Calculated properties

1. HfZr2Zn3 (P4/mmm), neutral O interstitial, 24-atom cell, from the pure elements: DFT-HSE06 (remark: doubtful: it includes the strain energy of another functional's geometry) defect formation energy -3.40 eV
2. Ta2V3Co (R-3m), neutral N interstitial, 24-atom cell, from the pure elements: rev-vdW-DF2 (remark: doubtful: it includes the strain energy of another functional's geometry) defect formation energy -0.87 eV
3. ordered Si3.5Ge1.5C2 (P1), neutral missing silicon atom (VSi) (site 6 of 7), pure-element reservoirs, 28-atom supercell: DFT-r2SCAN (remark: doubtful: the cell, or its vacuum, may be too small for this result) defect formation energy 4.43 eV
4. In4AlP4Sb (Cm), neutral missing indium atom (VIn) (site 1 of 4), pure-element reservoirs, 30-atom supercell: DFT-r2SCAN defect formation energy 4.28 eV
5. MnCo2Si (P4/mmm), neutral missing manganese atom (VMn), pure-element reservoirs, 32-atom supercell: PET-OMat-S (machine-learned potential) defect formation energy 1.65 eV
6. Ca3CuIn3Si2 (P31m), neutral O interstitial, 27-atom cell, from the pure elements: DFT (LDA) (remark: doubtful: it includes the strain energy of another functional's geometry) defect formation energy -4.33 eV
7. Hf2TiTaN (P4/mmm), neutral hafnium-on-tantalum antisite defect (HfTa), pure-element reservoirs, 30-atom supercell: vdW-DF3-opt1 (remark: doubtful: it includes the strain energy of another functional's geometry) defect formation energy -0.10 eV
8. HfZrMoN3 (P-6m2), neutral missing nitrogen atom (VN) (next to 3 Hf and 3 Zr), pure-element reservoirs, 48-atom supercell: r2SCAN+SOC (remark: doubtful: it includes the strain energy of another functional's geometry) defect formation energy 3.61 eV
9. KTaO3 (Pm-3m), neutral native oxygen interstitial (O_i), pure-element reservoirs, 40-atom supercell: MACE-MPA-0 (machine-learned potential) defect formation energy 1.90 eV
10. Ru2Cl5I (Amm2), neutral Cl vacancy (site 3 of 3), 32-atom cell, from the pure elements: PET-MAD-S 1.6 (machine-learned potential) (remark: doubtful: it includes the strain energy of another functional's geometry) defect formation energy 2.76 eV
11. Mg3Rh2PdIn3 (P-62m), neutral palladium-on-indium antisite defect (PdIn), pure-element reservoirs, 27-atom supercell: DFT (LDA) (remark: doubtful: it includes the strain energy of another functional's geometry) defect formation energy 0.36 eV
12. V6Ge2P (P31m), neutral vanadium-on-germanium antisite defect, pure-element reservoirs, 27-atom supercell: OFR2 (remark: doubtful: it includes the strain energy of another functional's geometry) defect formation energy 1.10 eV
13. Nb2V5Mo5 (C2/m), neutral molybdenum-on-niobium antisite defect (Mo_Nb), pure-element reservoirs, 36-atom supercell: DFT-r2SCAN defect formation energy -0.25 eV
14. La4SnSb2 (I-42d), neutral missing antimony atom (VSb), pure-element reservoirs, 28-atom supercell: DFT-HSE06 (remark: doubtful: it includes the strain energy of another functional's geometry) defect formation energy 4.07 eV
15. MgLa2FeO6 (R-3), neutral missing oxygen atom (VO), pure-element reservoirs, 40-atom supercell: DFT-PBEsol (remark: doubtful) defect formation energy 3.84 eV
16. NiAgCu5 (I4mm), neutral Cu vacancy (site 4 of 5), 35-atom cell, from the pure elements: r2SCAN+SOC (remark: doubtful: it includes the strain energy of another functional's geometry) defect formation energy 0.93 eV
17. Nb4InGaC2 (P-6m2), neutral interstitial argon (Ar_i), pure-element reservoirs, 32-atom supercell: DFT-r2SCAN defect formation energy 7.08 eV
18. La2Pt3NiGa4 (P-4m2), neutral Ni-on-Pt antisite (4-fold site), 30-atom cell, from the pure elements: MACE-MPA-0 (machine-learned potential) defect formation energy 0.97 eV
19. MnCu14Zn (Amm2), neutral missing copper atom (VCu) (site 2 of 7), pure-element reservoirs, 48-atom supercell: DFT-PBEsol defect formation energy 1.28 eV
20. ordered GaP0.875As0.125 (Fmm2), neutral arsenic-on-gallium antisite defect (AsGa) (site 4 of 4), pure-element reservoirs, 32-atom supercell: DFT-r2SCAN defect formation energy 2.86 eV
21. Sr2Mg5In3 (P-4m2), neutral indium-on-strontium antisite defect (InSr), pure-element reservoirs, 30-atom supercell: DFT-PBEsol defect formation energy 1.50 eV
22. TaSn3S8 (P-3m1), neutral missing tin atom (VSn) (site 2 of 2), pure-element reservoirs, 36-atom supercell: rVV10 defect formation energy 5.51 eV
23. Sc4C2SbTe (P-6m2), neutral Te-on-Sc antisite (site 1 of 2), 32-atom cell, from the pure elements: MS-PBEl (remark: doubtful: it includes the strain energy of another functional's geometry) defect formation energy 4.04 eV
24. LaNbO4 (P21), neutral La vacancy, 24-atom cell, from the pure elements: DFT (LDA) (remark: doubtful: it includes the strain energy of another functional's geometry) defect formation energy 14.79 eV
25. Ba2Au3Zn4Sn (C222), neutral zinc-on-gold antisite defect (ZnAu) (4-fold site), pure-element reservoirs, 30-atom supercell: r2SCAN+SOC (remark: doubtful: it includes the strain energy of another functional's geometry) defect formation energy 0.59 eV
26. MgGa2Al2 (I4/mmm), neutral missing magnesium atom (VMg), pure-element reservoirs, 45-atom supercell: DFT-HSE06 (remark: doubtful: it includes the strain energy of another functional's geometry) defect formation energy 0.66 eV
27. TiNiZnIn (F-43m), neutral titanium-on-nickel antisite defect (TiNi), pure-element reservoirs, 32-atom supercell: SevenNet-0 (machine-learned potential) defect formation energy 0.52 eV
28. PtPd9Au2 (P4/mmm), neutral Pd vacancy (site 3 of 4), 24-atom cell, from the pure elements: DFT-r2SCAN defect formation energy 1.06 eV
29. cubic K2LiAlH6, neutral missing lithium atom (VLi), pure-element reservoirs, 40-atom supercell: mBEEF defect formation energy 2.79 eV
30. Sr2IrN2 (I4/mmm), neutral missing strontium atom (VSr), pure-element reservoirs, 25-atom supercell: r2SCAN+SOC defect formation energy 3.06 eV
31. MgNi (P63/mmc), neutral Mg-on-Ni antisite, 36-atom cell, Ni-rich: DFT (LDA) (remark: doubtful: it includes the strain energy of another functional's geometry) defect formation energy 0.79 eV
32. Ti4Nb4Si5Ge3 (Pm), neutral missing niobium atom (VNb) (next to 4 Ge, 2 Nb, 4 Si and 2 Ti), pure-element reservoirs, 32-atom supercell: DFT-r2SCAN defect formation energy 1.68 eV